First-principles data

formula; symmetry; case; functional; remark; highest optical phonon frequency at Γ [cm^-1]
Ag1 Cs1 F6 Fr2; Fm3̄m, #225; -; PET-MAD-S 1.6 (machine-learned potential); without LO-TO splitting; 446
Ni2CuAl; I4/mmm; -0.5% biaxial strain in the (001) plane; DFT (r2SCAN); without LO-TO splitting; 337